DFT results

Calculations on monoclinic Sc6As5Te [C2/m] with r²SCAN yield a Sc–As nearest-neighbor distance of 2.65 Å and a Sc–Te nearest-neighbor distance of 2.90 Å.